Formula & System & Functional & Remark & Reaction energy per molecule relative to the uncoated surface and gas-phase molecules (negative = favorable) [eV] & Areal reaction energy ΔE/A (uncoated surface and gas as reference, ΔE < 0 favorable) [eV/nm²] \\
\hline
clean rutile SnO2(110) & ordered monolayer of the carboxylic acid C13H26O2 (R-COOH → RCOO* + H*, R = dodecyl, H* on a surface anion), 3.11 molecules per square nanometre, with 2 in the computational cell & rev-vdW-DF2 & not checked against measurements; sensitive to the slab's thickness & -3.23 & -10.0 \\